Calculated properties

HSE06 gives the (010) surface of Co$_{3}$PdNi$_{6}$ (space group P2$_{1}$/m) (7.0 Å slab) (remark: doubtful) a workfunction of 4.29 eV.
PBEsol predicts that the (010) surface of RuIrO4 (space group Cmmm) (9.5 Å film) has a workfunction of 5.76 eV.
HSEsol gives the (001) surface of Co$_{2}$PtNi$_{2}$ (space group C2/m) (8.1 Å slab) (remark: doubtful: the run may have ended in a false, metastable or unconverged electronic or spin state) a workfunction of 4.04 eV.
r2SCAN gives the (100) surface of Hf$_{2}$WGa$_{2}$ (space group P4/mbm) (6.9 Å slab) a workfunction of 3.90 eV.
SCAN+rVV10 predicts that a (110) thin film of Ti$_{5}$In$_{4}$ (approximately 7 Å thick, with Sn on the outermost In sites) has a workfunction of 4.40 eV.
PBEsol gives Sb incorporated on the Hf sublattice ($\mathrm{Sb_{Hf}}$) (next to 6 S) in a sheet of Hf$_{2}$TiS$_{5}$Se (Sb doping level: 16.7%) a workfunction of 5.83 eV.
r2SCAN predicts that the (100) surface of SrGaBi (space group Pnma) (12.5 Å slab) has a workfunction of 3.91 eV.
LDA gives a (110) thin film of Ba$_{2}$Zn (approximately 12 Å thick) a workfunction of 2.67 eV.